Computed values

perovskite BaTiO3 supercell of 8 formula units with 2 Ti replaced by Y and 1 O removed, most stable configuration found, fully relaxed, P1 symmetry, pseudocubic a ≤ b ≤ c, clamped single-domain values at 0 K; DFT-PBEsol (remark: the same calculation in r2SCAN+rVV10 missed its lab check); dielectric constant along c between fields of ±1 MV/cm: 29.2; P(1 MV/cm) − P(0) along c in the stiffer sense: 2.43 μC/cm2; electrostatic energy density stored under a c-axis field of 1 MV/cm in the stiffer sense: 1.21 J/cm³; change in c-axis polarization on applying 1 MV/cm along c with the softer polarity: 2.56 μC/cm2; energy stored per unit volume at 1 MV/cm with the field along c in the more easily polarised sense: 1.29 J/cm³